Simulation summary

| Crystal | Space group | Method | Remark | Result |
|---|---|---|---|---|
| Tb/BP (110) stack | - | r2SCAN | - | interface energy -1.53 J/m² |
| SrGe2As2 | P42mc, no. 105 | r2SCAN | - | density 5.01 g/cm³; energy above competing phases 32 meV/atom; cohesive energy 3.62 eV/atom |
| Mg4Zn4TeS7 | P-4m2, no. 115 | r2SCAN | - | density 3.33 g/cm³; cohesive energy 3.47 eV/atom |
| hcp Tl (0001)/hexagonal BN (0001) stack | - | r²SCAN+rVV10 | this method failed a lab check: work of separation | work of separation 0.303 J/m² |
| Ru (0001)/Ti-terminated PbTiO3 (100) (tetragonal perovskite structure) | - | r²SCAN+rVV10 with HSE06 band edges | - | electron barrier 0.840 eV |
| tetragonal CrO2 (100)/fcc Al (111) stack, lattice match 4 | - | r²SCAN+rVV10 | - | work of separation 3.82 J/m²; shortest distance across 1.81 Å; contact potential 2.39 eV |
| V/ZnTe (001) stack | - | r2SCAN | - | interface energy 0.764 J/m² |
| cubic SrSe (100)/chalcopyrite AgGaTe2 (110) stack | - | r²SCAN+rVV10 | - | work of separation 0.403 J/m²; shortest distance across 2.53 Å; interface dipole -1.48 eV |
| Hf5CuAl3 | P63/mcm, no. 193 | r2SCAN | - | density 10.13 g/cm³; energy above competing phases 86 meV/atom; cohesive energy 5.47 eV/atom; states at Fermi level 0.66 per eV per atom |
| P21 HfZrO4(10-2) [ferroelectric hafnia (210)] on P3121 GeO2(10-10) | - | r²SCAN+rVV10 with HSE06 band edges | - | valence offset (film less substrate) 0.668 eV; conduction offset (film less substrate) 0.956 eV |
| P4/mmm MnIr(110) on Pm-3m SrTiO3(110), fit 2 | - | r²SCAN+rVV10 with HSE06 band edges | this method failed a lab check: a barrier's change between two metals on one substrate | electron barrier 0.222 eV; hole barrier 3.11 eV |
| rock-salt KF (100)/cubic BaSe (100) stack | - | r²SCAN+rVV10 | - | work of separation 0.325 J/m²; shortest distance across 2.81 Å; interface dipole -1.33 eV |